RbAtF (I4/mmm, No. 139) by r2SCAN+rVV10 shifted to the HSE06 gap => calculated absorption edge offset above Eg 0.41 eV, direct optical absorption onset E_onset at 10 μm⁻¹ 4.15 eV, direct contribution to the absorption coefficient at 589 nm 1.1 per μm, ideal solar cell efficiency for a 0.5 μm thick absorber with direct absorption only 10.9 %
Li2ZrSn3S6 (C2/m, No. 12) by r2SCAN with spin–orbit coupling => valence-band spin-splitting energy 0.00 meV, linear-in-k valence-band spin-splitting parameter 0.00 eV Å, CB spin splitting 0.00 meV, conduction-band spin-splitting constant α 0.00 eV Å